According to HSE06, Na₂SSe₂Ti [C2/c, monoclinic] has a computed E_gap of 1.6 eV.
According to a constant relaxation time in r²SCAN with spin-orbit coupling, CdNaSb [Pnma, orthorhombic] (temperature: 600, doping: 20) has a constant-relaxation-time thermoelectric power for 10²⁰ electrons/cm³ at 600 K of -113 μV K⁻¹ and a constant-relaxation-time thermoelectric power for 10²⁰ holes/cm³ at 600 K of 166 μV K⁻¹.